compound	symmetry	case	method	result
Bi11CaCu12GdS36Sr11	Pm	-	DFT-r2SCAN	formation energy per atom -1.1 eV per atom
Br3OTa	C2/m	-	r2SCAN+rVV10	average volume per atom 26 Å³ per atom
GaO4V	C2/m	-	DFT-r2SCAN	weighted surface energy γ̄ (Wulff shape) 0.60 J/m2; area fraction of the dominant facet family in the Wulff shape 41 %; ECS flatness 1.48; elongation of the equilibrium crystal shape 1.03; sphericity of the Wulff shape 0.85; formation energy ΔEf for a 5 nm crystallite -2.248 eV per atom
AsCoRh	Pnma	-	DFT-r2SCAN	net spin moment 0.3 μB per atom
VCu5Sn2	Pm	(100) surface	RPBE	H adsorption energy (RPBE) -0.43 eV
Ba7KNb4O24Sc4	P-43m	-	DFT-r2SCAN	mass density 5.76 g/cm^3; energy relative to the most stable decomposition products 19 meV/atom; cohesive energy Ec 6.43 eV per atom; DOS at the Fermi level 0.36 per eV per atom
GeSi2	I4_1/amd	-	the study of doping limits (r2SCAN, against HSE06's band edges)	VBM-referenced Fermi energy at the hole-doping limit -1.46 eV; EC − EF at the n-type doping limit -1.03 eV
CsHf4N5	R-3m	-	r2SCAN+rVV10	mass density 11.17 g/cm^3; cohesive energy Ec 6.86 eV per atom; DOS at the Fermi level 0.17 per eV per atom
IPtSb	P2_1/m	-	DFT-HSE06	computed smallest direct gap 0.67 eV
Ca4SiTe2	I-42d	-	DFT-r2SCAN	computed smallest direct gap 1.44 eV; computed band-gap energy (incl. SOC) 1.30 eV
Au4C2Ti3	P-3m1	-	DFT-r2SCAN	average volume per atom 14 Å³ per atom
GeLaSe3	P2_1/c	(1 0 0) surface	r2SCAN+D4	specific surface energy 0.2 J/m2
MnNaO6Si2	C2/c	(1 1 0) surface, on: anion	DFT-r2SCAN	E_ads(H) on an anion -0.82 eV
NO3TaTi3	Pmm2	(0 1 1) surface	DFT-r2SCAN	specific surface energy 2.2 J/m2
Co2Ge3Pt3	Pbam	-	DFT-r2SCAN	compression modulus 159 GPa
N2TiV2Zn	P6_3/mmc	-	DFT-r2SCAN	largest local moment 0.96 Bohr magnetons; μ_0M_s 0.00 T; magnitude of the spin polarisation of the Fermi-level density of states 0.00 %; ferromagnetic stabilization energy relative to the lowest competing magnetic order -41.8 meV per magnetic atom